First-principles data

We ran DFT-r2SCAN on TiFePd2 in I4/mmm (remark: doubtful) and found that its magnetic moment per atom is 0.62 Bohr magnetons per atom.

When UV<sub>2</sub> in Fd-3m, cubic (uniaxially strained by +1.5% along [001]) is calculated with DFT-r2SCAN, the lowest Γ-point phonon frequency excluding acoustic modes (imaginary reported as negative) is 92.41 1/cm.

We ran MACE-MPA-0 (machine-learned potential) on ordered Sr<sub>0.5</sub>Ca<sub>0.5</sub>PdO<sub>3</sub> in Amm2, orthorhombic (uniaxially strained by -0.8% along [010]) and found that its energy difference ΔE with respect to the unstrained lattice is 0.512 meV atom⁻¹ and its axial stress under uniaxial loading (tensile positive) is -1.679 GPa.

We ran HISS on AuPd<sub>2</sub>Te<sub>6</sub> in P-31c, trigonal and found that its density of electronic states g(E) within roughly 0.4 eV on either side of the Fermi level is 0.425 states/eV per atom.

When AlSc<sub>2</sub>Si<sub>2</sub> in Immm, orthorhombic is calculated with r2SCAN+SOC, the calculated bandgap energy is 0.00 eV.

We ran DFT-r2SCAN on Al<sub>3</sub>NP<sub>2</sub> in P3m1, trigonal and found that its bulk elastic modulus is 108 GPa.

We ran DFT-HSE06 on AgSnTlS3 in Cmcm (+1.6% biaxial strain in the (001) plane, other dimensions held) and found that its onset of the high-absorption region (α ≥ 10/μm) is 2.107 eV, its optical reflectivity at a wavelength of 589 nm is 33.66 %, its real part of the complex refractive index at 589 nm is 3.701, its real part of the complex refractive index at 193 nm is 1.461 and its extinction coefficient at 193 nm is 1.881.

When Br<sub>2</sub>Cs<sub>2</sub>F<sub>4</sub>Hf in C2/m, monoclinic ((001) in-plane biaxial strain of +3%) is calculated with DFT-HSE06, the calculated bandgap energy is 6.23 eV.

When C<sub>6</sub>H<sub>8</sub>N<sub>2</sub>O<sub>2</sub> in P2<sub>1</sub>/c, monoclinic is calculated with sX-LDA, the calculated bandgap energy is 2.88 eV.

We ran DFT-r2SCAN on RuSc<sub>4</sub> in I4/m, tetragonal (at the lattice parameters of Sc<sub>4</sub>Co) and found that its density of electronic states g(E) within roughly 0.2 eV on either side of the Fermi level is 1.000 states/eV per atom.

We ran OFR2 on Co<sub>2</sub>GaIr<sub>2</sub>Ti<sub>2</sub>Zn in P-4m2, tetragonal and found that its ΔE<sub>f</sub> is -0.63 eV atom⁻¹.

We ran DFT-PBEsol on Sc4AgCu2Zn in R-3m and found that its bulk elastic modulus is 93 GPa.